- orthorhombic RhV11 [No. 71]: r2SCAN unscreened Drude plasma energy 5.60 eV, lowest bare plasma energy over all polarisations 5.02 eV, lowest plasmon frequency 10.48 eV, quasi-static Q_LSPR (−ε_1/ε_2) at 633 nm 0.10, absorptance averaged over the solar spectrum in the opaque limit 35 %, T_lum (film thickness 10 nm) 17 %
- monoclinic In2Pt4Pd3 [No. 12]: r2SCAN N(E_F) including spin-orbit coupling 0.55 per eV per atom
- CoAlGe [Pnma]: r2SCAN elastic stiffness C11 284 GPa, elastic stiffness C12 72.2 GPa, elastic stiffness C13 108 GPa, elastic stiffness C22 204 GPa, elastic stiffness C23 82.7 GPa, elastic stiffness C33 226 GPa
- orthorhombic Pd4Ba3Sb4 [No. 47]: r2SCAN+rVV10 calculated bandgap 0.00 eV
- cubic ZnNi4Nb [No. 216]: r2SCAN nearest-neighbour spacing d(Ni–Ni) 2.33 Å, closest Nb–Ni contact distance 2.74 Å, closest Ni–Zn contact distance 2.74 Å
- Sr3TiIrO7 [I4mm]: r2SCAN mean-field ordering temperature 442 K, Weiss temperature 442 K, magnon energy bandwidth 792 meV
- tetragonal SnZnLa2 [No. 123]: r2SCAN Fermi-level density of states 0.60 per eV per atom
- orthorhombic NpPdKSe3 [No. 63]: r2SCAN+rVV10 net spin moment 0.00 μB/atom
- tetragonal MnTcSrP2 [No. 119]: r2SCAN Fermi-level density of states 0.35 per eV per atom
- LaNi2RuB [P4/mmm]: r2SCAN Re ε_r at 633 nm wavelength 13, optical dielectric constant (imaginary part, 633 nm) 24
- monoclinic Pd2Ni2Zr2HfP4 [No. 6]: r2SCAN Fermi-level density of states 0.18 per eV per atom
- monoclinic C11H13F3O7 [No. 4]: r2SCAN+rVV10 electron effective mass 3.50 m_0